Simulation summary

PBE predicts that OsP4W [Cm] has a formation energy from the elements of -0.24 eV per atom. SevenNet-l3i5 (machine-learned potential) gives Hf3O8Sn [P-4m2] a volume of 11.5 A^3/atom. RPBE predicts that ReNiBi [F-43m] has a total magnetic moment per atom of 1.07 Bohr magnetons per atom. HSE06 predicts that BiSbTe3 [Cm] (remark: doubtful: it includes the strain energy of another functional's geometry) has a relative energy E_rel (reference: P2/m ordering) of 1.440 meV/atom. r2SCAN gives LiSb [P4/mmm] a volume of 21.7 A^3/atom. PBE predicts that In2N4ScY [Pmm2] (under uniaxial strain of +0.8% in the [100] direction) (remark: doubtful) has a hole conductivity effective mass (directional harmonic mean) of 0.708 m₀. PBE gives O6PbSrTiZr [F-43m] (remark: doubtful) a hole conductivity effective mass (directional harmonic mean) of 1.508 m₀. rSCAN predicts that CrNaP2S7 [C2] has a total magnetic moment per atom of 0.27 Bohr magnetons per atom.